Cs4K3NaBr8 in R-3m was studied in r²SCAN+rVV10, where its hole mass (in the ab plane) equals 4.1 m_e and its hole mass (along c) equals 3.6 m_e.
MgCdO2 in R3m was studied in DFT (r2SCAN), where its hole mass (in the ab plane) equals 1.6 m_e and its hole mass (along c) equals 26 m_e.
rubidium germanium iodide in Pnma was studied in r²SCAN+rVV10, where its hole mass (along b) equals 0.68 m_e, its hole mass (along a) equals 1.0 m_e and its hole mass (along c) equals 1.3 m_e.
Within r²SCAN+U+rVV10, Mn5MgCl12 in C2/m is found to have a hole mass (along a) of 2.0 m_e and a hole mass (along b) of 2.0 m_e.